Calculated properties

| formula | method | remark | log10 per-collision reaction probability (HPL, 100 °C) | log10 per-collision reaction probability (HPL, 200 °C) | log10 per-collision reaction probability (HPL, 300 °C) | log10 per-collision reaction probability (HPL, 400 °C) |
|---|---|---|---|---|---|---|
| gas-phase formation of SiCl2(OH)2 and H2 from SiHCl2OH and H2O by protonolysis | transition-state theory with Eckart tunneling on ωB97M-V//ωB97X-D3(BJ) | this method missed its lab check on rates | -22.6 | -19.0 | -16.6 | -14.8 |